Calculated properties

We ran rev-vdW-DF2 on NH2 adsorbed on the Rh(111) surface precovered with 11.9 × 10^14 F atoms/cm² (1.01 nm² cell) (remark: the layer rearranges into a higher form than its reference, and a lower one may exist) and found that its minimum adsorbate–surface N–Rh distance is 1.99 Å and its d_N–H of the adsorbed species is 1.04 Å.